Simulation summary

Ti_Ru substitutional defect at the coincidence-site interface of RuAl(110) and Ta-terminated WC-structured TaN(0001) (most stable site, solute coverage 1 atom per 1.51 nm², 6:10 coincidence cell, 24.7° rotation, TaN strained 1.6% and -0.5%) was studied in r2SCAN (remark: an idealized interface, with no sites tried inside the TaN), where its shortest Ti-Ru distance from the solute equals 2.61 Å, its shortest Ti-Al distance from the solute equals 2.66 Å, its Bader charge of the Ti solute equals 1.23 e and its Voronoi volume of the Ti solute equals 14.4 Å³.